ordered Hf0.5Zr0.5O2 (P-4m2, no. 115) by r2SCAN with the gap of HSE06, with independent particles -> largest principal value of the long-wavelength refractive index n_∞ 2.16, single-oscillator energy E_0 10.1 eV